Computed values

* cubic MgVO2 (Fd-3m, #227): r2SCAN+U energy of the lowest non-altermagnetic order relative to the lowest altermagnetic order -3.5 meV per magnetic atom
* trigonal Y4Ge (P-3m1, #164): DFT (r2SCAN) (remark: the magnetic order is undecided) magnetic moment 0.00 μ_B/atom
* hexagonal MnFeHfN3 (P6_3mc, #186): DFT (r2SCAN) highest magnetic moment on any atom 3.52 μB, magnetization 0.00 T
* SrZn2AsP (P21/m): DFT (r2SCAN) magnetic moment 0.00 μ_B/atom
* tetragonal TaMn (103) surface (P4/nmm, #129): DFT (r2SCAN) surface energy 2.21 J m⁻²
* triclinic MgSO3·5H2O (P-1, #2): r2SCAN+rVV10 incompressibility 31 GPa
* ScAu2Al2 (C2/m), no spin: DFT (r2SCAN) ρ 9.31 g/cm³, cohesive energy per atom 4.27 eV atom⁻¹, Fermi-level density of states 0.334 per eV per atom
* monoclinic Ba2NiThO6 (C2/m, #12): DFT (r2SCAN) ρ 7.17 g/cm³, ΔE vs. competing phases 47 meV/atom, cohesive energy per atom 5.92 eV atom⁻¹
* cubic Mn2NbGa (Fm-3m, #225): r2SCAN+rVV10 highest magnetic moment on any atom 3.37 μB, magnetization 1.08 T, magnitude of the spin polarization at the Fermi level 5 %, min(E_non-FM) − EFM 91 meV per magnetic atom
* orthorhombic BiAlRuTe5 (Pnma, #62): r2SCAN+rVV10 cell volume per atom 31.3 Å³ per atom
* tetragonal Zr2Mn5Sn3 (I4/mmm, #139): DFT (r2SCAN) formation energy from the elements -0.26 eV atom⁻¹
* orthorhombic TiTa7Fe4Ir6Sn8 (Pmm2, #25): r2SCAN+DMFT at 600 K with a fixed double counting, paramagnetic charge gap of the paramagnetic DMFT solution 0.0 eV, highest DMFT-calculated instantaneous local moment along the quantization axis 1.80 μB, maximum single-axis long-lived local moment of the paramagnetic phase from DMFT 0.83 μB
* NbV3Cr4Al4 (P-3m1), (0001) surface: DFT-PBEsol surface energy 2.46 J m⁻²
* Sr2Mg3S5 (Cmc21): DFT (r2SCAN) calculated band gap 2.81 eV
* monoclinic Zr2RuO6 (P2_1/c, #14): DFT (r2SCAN) formation energy from the elements -2.79 eV atom⁻¹
* SrSc12S19 (P63/mmc), (10-10) surface: DFT (r2SCAN) surface energy 0.63 J m⁻²
* tetragonal VBO4 (I4_1/amd, #141): hybrid DFT (HSE06) cell volume per atom 7.8 Å³ per atom
* orthorhombic Y4MnN5 (Immm, #71): DFT (r2SCAN) calculated direct band gap 0.23 eV
* LiPtSb (P42/mmc): DFT (r2SCAN) formation energy from the elements -0.72 eV atom⁻¹
* trigonal Ca3O2 (P-3, #147): DFT (r2SCAN) (remark: the magnetic order is undecided) magnetic moment 0.03 μ_B/atom
* triclinic CoSc2VN4 (P-1, #2): DFT (r2SCAN) (remark: the magnetic order is undecided) magnetic moment 0.14 μ_B/atom
* tetragonal Mn2Co4SbAs (111) surface (P4/mmm, #123): DFT (r2SCAN) workfunction 4.19 eV
* orthorhombic BaMnSc2S5 (Pnnm, #58): DFT (r2SCAN) formation energy from the elements -2.04 eV atom⁻¹
* orthorhombic ZrFe2Co6Al3 (Immm, #71): DFT (r2SCAN) highest magnetic moment on any atom 2.98 μB, magnetization 0.88 T, magnitude of the spin polarization at the Fermi level 98 %, min(E_non-FM) − EFM 109 meV per magnetic atom